compound  space group  theory  enthalpy of formation [eV/atom]
AlMoF₆  R32  r2SCAN+U+rVV10  -3.33
HfNb₅InSb  Pmm2  r²SCAN  -0.19